Simulation summary

tetragonal Pb3SSnTe3 (P4/mmm) / LDA (VWN) (remark: doubtful: it includes the strain energy of another functional's geometry) / formation energy referenced to the P4/mmm phases of Pb3SnS4 and Pb3SnTe4: 63.44 meV atom⁻¹